o-HfO2 (No. 29), (Ta_{Hf}–Y_{Hf}) defect complex, charge +1, spin 1/2, about C1 symmetry, nucleus: Hf with 7 O at 2.03 to 2.28 Å, 4.53 Å from the atom with the most spin
functional: DD-PBE0 on HSE06 geometries
remark: the electron may be partly the host's own; the isotropic part lacks core polarization
Hf-177 isotropic HFCC: 2.26 MHz
dipolar ¹⁷⁷Hf hyperfine coupling constant T (A∥ = a_iso + 2T): 2.09 MHz